Computed values

According to HSE06+SOC, free carriers (electrons) in pseudowollastonite-type barium germanate has a (S²σ/τ)_max at T = 300 K of 2.8 ×10¹⁰ W/(m K² s), a (S²σ/τ)_max at T = 600 K of 7.7 ×10¹⁰ W/(m K² s) and a (S²σ/τ)_max at T = 900 K of 14 ×10¹⁰ W/(m K² s).

According to HSE06+SOC, hole carriers in HfPdSi (Pnma) has a (S²σ/τ)_max at T = 300 K of 9.0 ×10¹⁰ W/(m K² s), a (S²σ/τ)_max at T = 600 K of 18 ×10¹⁰ W/(m K² s) and a (S²σ/τ)_max at T = 900 K of 20 ×10¹⁰ W/(m K² s).

According to r2SCAN+SOC, free carriers (electrons) in Y$_2$RhSbO$_7$ (Imma) has a max. power factor/τ (Seebeck magnitude ≥ 100 μV/K, T = 300 K) of 4.4 ×10¹⁰ W/(m K² s).

At the HSE06+SOC level, free carriers (electrons) in SrB$_4$O$_6$F$_2$ (P$\bar{1}$) shows a (S²σ/τ)_max at T = 300 K of 3.4 ×10¹⁰ W/(m K² s), a (S²σ/τ)_max at T = 600 K of 9.4 ×10¹⁰ W/(m K² s) and a (S²σ/τ)_max at T = 900 K of 17 ×10¹⁰ W/(m K² s).